r²SCAN+rVV10 with HSE06 band edges run on stannite Cu2CdSiTe4 (I-42m), substitutional Li impurity at the Cd site finished: trap level Et − Ev (0/-) = 0.04 eV, trap depth Ec − Et (0/-) = 1.25 eV
r²SCAN with HSE06 band edges run on BaHfSi3O9 (P-6c2), antisite Si on the Hf sublattice finished: trap level Et − Ev (+/0) = 1.13 eV, trap depth Ec − Et (+/0) = 5.35 eV
HSE06 run on SrSnSi3O9 (P-6c2), Sb on Sn's site finished: trap level Et − Ev (+/-) = 4.23 eV, trap depth Ec − Et (+/-) = 1.50 eV
PBE0 run on alpha-quartz GeO2, P–vacancy complex (P_Ge–V_Ge) (remark: P_Ge–v_Ge(-3) may not be converged; P_Ge–v_Ge can rearrange into a lower defect) finished: trap level Et − Ev (-/3-) = 4.65 eV
HSE06 run on InGaZnO4 (P2/m), Al on Zn's site next to a vacancy of In, an ordered alloy (remark: Al_Zn–v_In can rearrange into a lower defect) finished: trap level Et − Ev (-/2-) = 1.26 eV, trap depth Ec − Et (-/2-) = 1.72 eV
HSE06 run on Sr3Sc4O9 (R3), O vacancy, Wyck. 9b, frac. coords. 0.01 0.57 0.03 (remark: The perfect crystal gains by a distortion that a defect or a carrier set off in another calculation, so it is probably unstable at 0 K, and these numbers are for the undistorted form) finished: trap level Et − Ev (2+/+) = 3.69 eV, trap depth Ec − Et (2+/+) = 1.38 eV, trap level Et − Ev (+/0) = 4.09 eV, trap depth Ec − Et (+/0) = 0.98 eV, trap level Et − Ev (0/-) = 4.69 eV, trap depth Ec − Et (0/-) = 0.38 eV
HSE06 run on NaPO3NH3 (P63), S on N's site finished: trap level Et − Ev (+/-) = 4.27 eV, trap depth Ec − Et (+/-) = 2.79 eV
r²SCAN with HSE06 band edges run on α-Tb2S3, interstitial Tb (remark: further charges may be stable; 4f levels left out) finished: trap level Et − Ev (3+/2+) = 1.14 eV, trap depth Ec − Et (3+/2+) = 0.18 eV, trap level Et − Ev (2+/+) = 1.24 eV, trap depth Ec − Et (2+/+) = 0.08 eV, trap level Et − Ev (+/0) = 1.30 eV, trap depth Ec − Et (+/0) = 0.02 eV
HSE06 run on chalcopyrite CdSiAs2 (I-42d), Li on Cd's site finished: trap level Et − Ev (0/-) = 0.02 eV, trap depth Ec − Et (0/-) = 1.41 eV
DD-RSH-CAM run on ilmenite-type ZnTiO3 (R-3), substitutional Nb impurity at the Ti site finished: trap level Et − Ev (+/0) = 4.41 eV, trap depth Ec − Et (+/0) = 1.65 eV, trap level Et − Ev (0/-) = 5.43 eV, trap depth Ec − Et (0/-) = 0.63 eV
HSE06 run on Ag2InGaO4 (P-3m1), substitutional Sr impurity at the Ag site finished: trap level Et − Ev (+/0) = 1.70 eV, trap depth Ec − Et (+/0) = 0.05 eV
HSE06 run on CsLiHgTe2 (I-4m2), substitutional La impurity at the Hg site finished: trap level Et − Ev (+/0) = 1.49 eV, trap depth Ec − Et (+/0) = 0.01 eV
HSE06 run on ZrO2 (P4_2/nmc), Zn interstitial (remark: further charges may be stable) finished: trap level Et − Ev (2+/0) = 5.00 eV, trap depth Ec − Et (2+/0) = 0.72 eV
r²SCAN with HSE06 band edges run on Cd4BeS5 (I-4), substitutional Cl impurity at the S site, 2c site (0, 0.5, 0.25) finished: trap level Et − Ev (+/0) = 2.56 eV, trap depth Ec − Et (+/0) = 0.03 eV
HSE06 run on Ag3NbS4 (P-43m), substitutional Cl impurity at the S site finished: trap level Et − Ev (+/0) = 1.33 eV, trap depth Ec − Et (+/0) = 1.23 eV, trap level Et − Ev (0/-) = 1.83 eV, trap depth Ec − Et (0/-) = 0.73 eV
HSE06 run on MgHgSn2P4 (I-4), Sn vacancy, Wyckoff position 2d (0, 0.5, 0.75) finished: trap level Et − Ev (2+/0) = 0.38 eV, trap depth Ec − Et (2+/0) = 0.96 eV
r²SCAN+rVV10 with HSE06 band edges run on kermesite (Sb2OS2), antisite S on the O sublattice, Wyckoff site 2i, x = 0.07, y = 0.91, z = 0.07 (remark: further charges may be stable) finished: trap level Et − Ev (4+/2+) = 0.64 eV, trap depth Ec − Et (4+/2+) = 1.32 eV, trap level Et − Ev (2+/0) = 0.94 eV, trap depth Ec − Et (2+/0) = 1.01 eV
HSE06 run on K2Mg2AsP (P4mm), P vacancy finished: trap level Et − Ev (2+/+) = 0.49 eV, trap depth Ec − Et (2+/+) = 1.78 eV, trap level Et − Ev (+/0) = 2.00 eV, trap depth Ec − Et (+/0) = 0.27 eV
HSE06 run on K3NbSe4 (Pnma), substitutional F impurity at the Se site, Wyckoff 8d, x = 0.17, y = 0.57, z = 0.95 (remark: further charges may be stable) finished: trap level Et − Ev (+/0) = 1.92 eV, trap depth Ec − Et (+/0) = 0.74 eV
r²SCAN+rVV10 with HSE06 band edges run on Ag2SnTe2Se (Cmc2_1), Se vacancy finished: trap level Et − Ev (0/-) = 0.11 eV, trap depth Ec − Et (0/-) = 0.43 eV, trap level Et − Ev (-/2-) = 0.22 eV, trap depth Ec − Et (-/2-) = 0.32 eV
DD-RSH-CAM run on KScO2 (R-3m), antisite K on the Sc sublattice (remark: further charges may be stable) finished: trap level Et − Ev (-/2-) = 2.66 eV, trap depth Ec − Et (-/2-) = 4.48 eV
r²SCAN with HSE06 band edges run on Si5O(PO4)6 (R-3), interstitial O (remark: further charges may be stable) finished: trap level Et − Ev (0/-) = 2.85 eV, trap depth Ec − Et (0/-) = 5.00 eV, trap level Et − Ev (-/2-) = 4.31 eV, trap depth Ec − Et (-/2-) = 3.53 eV
r²SCAN+rVV10 with HSE06 band edges run on ilmenite TiSnO3, Ti vacancy (remark: further charges may be stable) finished: trap level Et − Ev (3-/4-) = 0.23 eV, trap depth Ec − Et (3-/4-) = 1.66 eV
r²SCAN with HSE06 band edges run on Ruddlesden-Popper Ba2ZrO4 (I4/mmm), substitutional Al impurity at the Zr site (remark: further charges may be stable) finished: trap level Et − Ev (0/-) = 1.10 eV, trap depth Ec − Et (0/-) = 3.50 eV